Computed values

| Crystal | Space group | Functional | Result |
|---|---|---|---|
| Mg2Pd2Ga | C2/c | r2SCAN | size of the Pd NMR quadrupolar coupling C_Q 193 MHz; highest NQR transition frequency for Pd 56.8 MHz; principal EFG component V_zz at the Ga site -8.40 ×10²¹ V/m²; asymmetry parameter η of the Ga EFG tensor 0.20; size of the Ga NMR quadrupolar coupling C_Q 34.7 MHz; highest NQR transition frequency for Ga 17.5 MHz |
| orthorhombic EuGa2Te4 | Cccm, no. 66 | r²SCAN+rVV10 | size of the Ga NMR quadrupolar coupling C_Q 4.18 MHz; highest NQR transition frequency for Ga 2.23 MHz |
| Rb2KHg2Cl7 | I4/mmm | r²SCAN+rVV10 | size of the K NMR quadrupolar coupling C_Q 0.422 MHz; highest NQR transition frequency for K 0.211 MHz |
| rhombohedral HfMgO12S3 | R3c, no. 161 | r2SCAN | size of the Hf NMR quadrupolar coupling C_Q 247 MHz; highest NQR transition frequency for Hf 52.9 MHz; principal EFG component V_zz at the S site -3.96 ×10²¹ V/m²; asymmetry parameter η of the S EFG tensor 0.35; size of the S NMR quadrupolar coupling C_Q 6.65 MHz; highest NQR transition frequency for S 3.40 MHz |
| trigonal Br6CdKSc | P-31c, no. 163 | r²SCAN+rVV10 | size of the Br NMR quadrupolar coupling C_Q 103 MHz; highest NQR transition frequency for Br 52.8 MHz |
| rhombohedral Na3S8Sc3Te | R-3m, no. 166 | r2SCAN | size of the Sc NMR quadrupolar coupling C_Q 2.06 MHz; highest NQR transition frequency for Sc 0.438 MHz; principal EFG component V_zz at the Te site -4.85 ×10²¹ V/m²; asymmetry parameter η of the Te EFG tensor 0.00 |
| hexagonal CrMoS2Se2 | P-6m2, no. 187 | r²SCAN+rVV10 | size of the S NMR quadrupolar coupling C_Q 9.56 MHz; highest NQR transition frequency for S 4.78 MHz |
| C13H20BrNO2 | P-1 | r²SCAN+rVV10 | size of the Br NMR quadrupolar coupling C_Q 28.5 MHz; highest NQR transition frequency for Br 15.6 MHz |
| orthorhombic ordered Ba0.5Sr0.5Si | Amm2, no. 38 | r2SCAN | size of the Sr NMR quadrupolar coupling C_Q 20.5 MHz; highest NQR transition frequency for Sr 3.31 MHz |
| monoclinic Ca2Fe2LiN3 | C2/c, no. 15 | r2SCAN | size of the Ca NMR quadrupolar coupling C_Q 2.24 MHz; highest NQR transition frequency for Ca 0.436 MHz; principal EFG component V_zz at the Fe site 10.3 ×10²¹ V/m²; asymmetry parameter η of the Fe EFG tensor 0.67 |
| orthorhombic NiRhRuTa | Pmmm, no. 47 | r2SCAN | size of the Ni NMR quadrupolar coupling C_Q 1.39 MHz; highest NQR transition frequency for Ni 0.727 MHz; principal EFG component V_zz at the Ru site -4.76 ×10²¹ V/m²; asymmetry parameter η of the Ru EFG tensor 0.96; size of the Ru NMR quadrupolar coupling C_Q 52.9 MHz; highest NQR transition frequency for Ru 14.1 MHz |
| SrLa2Sn2 | P4/mbm | r2SCAN | size of the La NMR quadrupolar coupling C_Q 37.6 MHz; highest NQR transition frequency for La 7.96 MHz; principal EFG component V_zz at the Sn site 17.6 ×10²¹ V/m²; asymmetry parameter η of the Sn EFG tensor 0.03 |
| monoclinic BNiO5Sb | C2/c, no. 15 | r²SCAN+U | size of the Sb NMR quadrupolar coupling C_Q 72.4 MHz; highest NQR transition frequency for Sb 19.2 MHz; principal EFG component V_zz at the B site 0.21 ×10²¹ V/m²; asymmetry parameter η of the B EFG tensor 0.34; size of the B NMR quadrupolar coupling C_Q 0.206 MHz; highest NQR transition frequency for B 0.105 MHz |
| Ti2Mn3Ru | P63/mmc | r2SCAN | size of the Mn NMR quadrupolar coupling C_Q 16.7 MHz; highest NQR transition frequency for Mn 4.56 MHz; principal EFG component V_zz at the Ru site -3.13 ×10²¹ V/m²; asymmetry parameter η of the Ru EFG tensor 0.17; size of the Ru NMR quadrupolar coupling C_Q 34.8 MHz; highest NQR transition frequency for Ru 10.4 MHz |
| orthorhombic HfNTe | Pmmn, no. 59 | r²SCAN+rVV10 | size of the N NMR quadrupolar coupling C_Q 0.385 MHz; highest NQR transition frequency for N 0.376 MHz; principal EFG component V_zz at the Te site 45.8 ×10²¹ V/m²; asymmetry parameter η of the Te EFG tensor 0.81 |
| trigonal AgAu2YZn2 | P-3m1, no. 164 | r2SCAN | size of the Zn NMR quadrupolar coupling C_Q 17.1 MHz; highest NQR transition frequency for Zn 5.14 MHz |